{"compound": "ordered W0.5Mo0.5S0.25Te1.75", "space_group": "Pm", "method": "DFT (r2SCAN)", "electron effective mass [m_e]": 0.59}
{"compound": "Ga1 In1 O5 Sn1", "space_group": "P2/m", "method": "DFT (PBEsol)", "electron effective mass [m_e]": 0.19}
{"compound": "Al2 Ga1 O6 Y1", "space_group": "R32", "system": "ordered R3 structure with 75% unlike-atom pairs", "method": "DFT (PBE)", "electron effective mass [m_e]": 0.38}
{"compound": "ordered W0.5Mo0.5SeTe", "space_group": "P-6m2", "method": "rev-vdW-DF2", "remark": "doubtful", "electron effective mass [m_e]": 0.48}
{"compound": "Zn2GaAl3O8", "space_group": "Cm", "method": "DFT (PBE)", "electron effective mass [m_e]": 0.29}
{"compound": "zinc-blende aluminum phosphide", "system": "+1.6% equibiaxial strain in (110), other strain components zero", "method": "GLLB-SC", "remark": "doubtful", "electron effective mass [m_e]": 0.34}
{"compound": "Ca1 Mg2 Sb2", "space_group": "P-3m1", "system": "in the CaMg2Bi2 lattice", "method": "DFT (PBE)", "electron effective mass [m_e]": 0.30}
{"compound": "ordered Ga0.2Al0.8Sb", "space_group": "Imm2", "system": "-1% axial strain in the [010] direction", "method": "DFT (PBEsol)", "electron effective mass [m_e]": 0.17}
{"compound": "AgYS2", "space_group": "R-3m", "system": "on the lattice of KYS2", "method": "GLLB-SC", "electron effective mass [m_e]": 0.27}
{"compound": "BaAl2ZrO6", "space_group": "R32", "system": "at 4.5 GPa", "method": "DFT (PBE)", "electron effective mass [m_e]": 1.74}
{"compound": "sodalite-type tetracalcium trialuminate", "system": "(001) plane strained biaxially by -2%", "method": "DFT (PBE)", "electron effective mass [m_e]": 0.46}
{"compound": "HgIn2S4 (mercury indium sulfide)", "space_group": "I-4", "method": "DFT (PBEsol)", "electron effective mass [m_e]": 0.15}
{"compound": "Ga2Al2BP5", "space_group": "R3m", "system": "-4.5% uniaxial strain along [11-20]", "method": "DFT (r2SCAN)", "electron effective mass [m_e]": 0.24}
{"compound": "Al3 Ga2 N6 Sc1", "space_group": "Cm", "method": "DFT (PBE)", "electron effective mass [m_e]": 0.29}
{"compound": "HfGeO4 (hafnium germanate)", "space_group": "Cmmm", "method": "DFT (PBEsol)", "electron effective mass [m_e]": 0.32}
{"compound": "Ba2 O8 Si2 Zr1", "space_group": "P4bm", "method": "DFT (PBE)", "electron effective mass [m_e]": 0.50}
{"compound": "ordered Mg0.5Zn0.5Se", "space_group": "P-4m2", "system": "(100) plane strained biaxially by +1%", "method": "LAK", "electron effective mass [m_e]": 0.19}
{"compound": "Al2 Cd3 O8 Sn1", "space_group": "Cm", "method": "DFT (PBEsol)", "electron effective mass [m_e]": 0.22}
{"compound": "ordered BaSn0.5Ge0.5Te2", "system": "atomically thin sheet", "method": "vdW-DF-cx", "electron effective mass [m_e]": 0.30}
{"compound": "ordered Hf0.75Zr0.25O2", "space_group": "Pmm2", "system": "in the Hf3TiO8 lattice", "method": "SCAN", "electron effective mass [m_e]": 1.16}
{"compound": "LaScTa2O8", "space_group": "P2", "system": "on the lattice of YScTa2O8", "method": "DFT (r2SCAN)", "electron effective mass [m_e]": 2.90}
{"compound": "vacancy-ordered double perovskite Cs2SnCl6", "space_group": "Fm-3m", "system": "+2.4% uniaxial strain along [001]", "method": "DFT (PBEsol)", "electron effective mass [m_e]": 0.56}
{"compound": "15R-silicon carbide", "system": "(0001) plane strained biaxially by -1%", "method": "GFN1-xTB (tight binding)", "electron effective mass [m_e]": 0.55, "experiment": "unstrained SiC (15R, R3m): electron mass 1 m_e"}
{"compound": "ordered Sn0.5Ge1.5SiN4", "space_group": "Imm2", "system": "+2% equibiaxial strain in (001), other strain components zero", "method": "DFT (PBEsol)", "electron effective mass [m_e]": 0.21}